Calculated properties

1. Ti_Ni substitutional defect at the Σ5 (310)[001] symmetric tilt GB in NiSi$_{2}$ (fluorite), one solute atom per 0.92 nm²: RPBE (remark: not checked against measurements; may depend strongly on the coverage; the fracture surfaces are metastable; the cut leaves faces that lie above the crystal's plain ones) ΔW$_{sep}$ per solute atom (Rice-Wang), solute at the most stable site of either fracture surface, negative for embrittlement 0.05 eV
2. the reaction SiHCl3* → SiHCl2* + Cl* on Si-terminated tetragonal WSi2(112) precovered with 14.5 Si per nm², 1.24 nm² cell: rev-vdW-DF2 (remark: not checked against measurements; an adsorbed state may be short-lived; the surface itself rearranges; the search may have missed a lower arrangement of the layer) reaction energy for separately adsorbed reactants and products -1.39 eV
3. GaSb (F-43m), under a constant hydrostatic tension of 2 GPa, in shear on (111) along [11-2], other stresses relaxed, stress and strain counted from the hydrostatic state: r2SCAN (remark: not checked against measurements) theoretical strength in shear τ$_{th}$ (first local maximum of the Cauchy stress) 4.26 GPa, γ$_{eng}$ at τ$_{peak}$ 35 %
4. gaseous Mg(NH2)(NEt2), name: amido(diethylamido)magnesium: G0W0@ωB97X-D3(BJ)//ωB97X-D3(BJ) (remark: not checked against measurements) IE of occupied level 2, numbered from the top with degenerate levels merged 8.7 eV, IE of occupied level 3, numbered from the top with degenerate levels merged 10.6 eV, IE of occupied level 4, numbered from the top with degenerate levels merged 11.9 eV, IE of occupied level 5, numbered from the top with degenerate levels merged 12.2 eV, IE of occupied level 6, numbered from the top with degenerate levels merged 12.4 eV, IE of occupied level 7, numbered from the top with degenerate levels merged 13.0 eV
5. one Au atom on free-standing monolayer 1H-MoSe2 with two neighbouring empty Se columns: r2SCAN+rVV10 (remark: this method missed its lab check) E$_{TS}$ − E$_{free}$ atom for penetration through the sheet -2.44 eV, energy at the through-sheet saddle point with respect to bulk gold 1.37 eV, transition-state energy of through-layer migration, adatom on the pristine layer as reference -1.41 eV
6. unsupported 8-cation-layer Hf$_{0.5}$Zr$_{0.5}$O$_{2}$ (100) slab cleaved from the tetragonal P42/nmc phase, indexed on a 3.6 × 3.6 × 5.2 Å cell, Hf and Zr in alternate planes, with 3 NH3 taken up on each face per 37 Å² cell: r2SCAN on r2SCAN+rVV10 geometries (remark: not checked against measurements) surface energy σ (mean of both faces, relative to the crystal and free NH3 at 0 K) 0.30 J/m², relative energy (references: bulk monoclinic P21/c and free NH$_{3}$, 0 K) 200.4 meV per cation, parent-crystal ΔE vs. bulk monoclinic (P21/c) 113.7 meV per cation
7. Au adatom on Ir(110): transition-state theory on PBEsol (remark: the same calculation in r2SCAN+rVV10 missed its lab check on barriers) rate constant k$_{hop}$(25 °C) per path, second easiest direction 7.9e-06 s⁻¹, rate constant k$_{hop}$(100 °C) per path, second easiest direction 0.026 s⁻¹, rate constant k$_{hop}$(250 °C) per path, second easiest direction 260 s⁻¹, rate constant k$_{hop}$(400 °C) per path, second easiest direction 43000 s⁻¹
8. ordered ZnSe$_{0.25}$S$_{0.75}$ (P$\bar{4}$3m, cubic), P interstitial (P$_{i}$), an ordered alloy: r2SCAN with HSE06 band edges (remark: a lower state may be missing) ZPL (e⁻ capture at q = +1) 2.07 eV, Franck-Condon shift d$_{FC}$ for capture of an electron by a center of charge +1 1.99 eV
9. amorphous indium tin oxide (In:Sn = 1:1 in atomic ratio) with interstitial hydrogen, mean over sites: r2SCAN (remark: a learned potential made the glass; not checked against measurements; the RPA puts such levels lower in energy) charge transition level ε(+1/-1) below the CBM with the -1 state restricted to the hydride -1.64 eV
10. OsAl (Pm$\bar{3}$m, cubic), free-standing 0.78 nm thick (111) film, 9 atomic layers, both faces Al-terminated: r2SCAN DOS at E$_{F}$ 0.873 states/(eV atom)
11. MgO, Zr atom occupying a Mg lattice site (ZrMg), charge +1, spin 1/2, about D4h symmetry, nucleus: Mg with 6 O at 2.07 to 2.14 Å, 3.02 Å from the atom with the most spin, mean of 4 alike: HSE06 (remark: the isotropic part lacks core polarization) isotropic hyperfine constant a(²⁵Mg) 0.65 MHz, axial component b of the ²⁵Mg hyperfine tensor (A$_{∥}$ = A$_{iso}$ + 2b) -0.17 MHz
12. CuAl (C2/m, monoclinic), Cl at a vacancy of Cu near Cu on Al's site, replacing one 2d Al atom, cell with β = 125°: PBEsol (remark: not checked against measurements) formation energy relative to that of off-center Cl on Al's site, at the 2d Al site -0.13 eV
13. β-Si3N4 (P63/m), Si on N's site next to interstitial H, on the N site with 3 Si neighbours at a mean 1.74 Å, net spin 0 μB at charge 0 and 1 μB at charge -1: r2SCAN (remark: one charge is never the lowest (negative U); one vibration describes it poorly; such barriers missed their lab check, and real ones can be far lower) electron capture barrier E$_{b}$ (classical, CCD, initial charge state q = 0) 0.12 eV
14. rutile SnO2 (P42/mnm), Re on Sn's site, net spin 0 μB at charge +3 and 1 μB at charge +2: HISS + one-dimensional multiphonon theory with HSE06 coupling (remark: the repulsion is overstated; such values missed their lab check badly, and real capture can be far faster) σ$_{p}$ (direct multiphonon, 300 K, q = +2) 2.7e-23 cm²
15. gas-phase formation of SiHClI$_{2}$ and HCl from SiHCl$_{2}$I and HI by protonolysis: CCSD(T)//ωB97X-D3(BJ) reaction enthalpy ΔH$_{r}$ (298 K) 14.6 kJ mol⁻¹
16. ferroelectric t-BaTiO$_{3}$(001) (P4mm) between (001)-oriented platinum plates with no voltage across them, 17 cation planes thick, ending in TiO2, fcc Pt strained to fit the film, abrupt single-domain model, with Hf in place of all the outermost cations at its top interface, polarized toward the top interface, reached by spontaneous reversal from the opposite polarity, planes counted from the interface that the polarization points away from: r2SCAN+rVV10 (remark: not checked against measurements) out-of-plane polar cation–anion displacement in cation layer 13 0.15 angstrom, out-of-plane polar cation–anion displacement in cation layer 14 0.13 angstrom, out-of-plane polar cation–anion displacement in cation layer 15 0.15 angstrom, out-of-plane polar cation–anion displacement in cation layer 16 0.11 angstrom, out-of-plane polar cation–anion displacement in cation layer 17 0.34 angstrom